Computed values

We ran vdW-DF-cx on Li4AgF5 (space group I4/mmm) and found that its calculated smallest direct gap is 2.658 eV.

When SiGe7 (space group P-43m) ((111)-plane biaxial strain: +0.8%) is calculated with HSE06 (remark: doubtful: the step to a band edge, which was taken from another method's bands, may not hold here), the calculated smallest direct gap is 0.786 eV.

When ZrGeO4 (space group Cmmm) is calculated with GW (G₀W₀@PBE), the calculated smallest direct gap is 2.958 eV.

We ran HSEsol on CdSn5S6 (space group Pm) (+1.5% biaxial strain in the (010) plane) and found that its calculated smallest direct gap is 1.238 eV.

When Mo4SSe7 (space group Pm) (uniaxial strain ∥ [100]: -2%) is calculated with r²SCAN+D3(BJ), the calculated smallest direct gap is 1.290 eV.

When a 2D form of WSSe (+2.4% in-plane biaxial strain) is calculated with GFN1-xTB (tight binding), the calculated smallest direct gap is 1.737 eV.

We ran GW (G₀W₀@LDA) on Al2GaP2As (space group P3m1) (uniaxial strain ∥ [11-20]: +2%) and found that its calculated smallest direct gap is 1.876 eV.

When BaZrSi2O7 (space group Imma) is calculated with HSE06@PBE, the calculated smallest direct gap is 4.092 eV.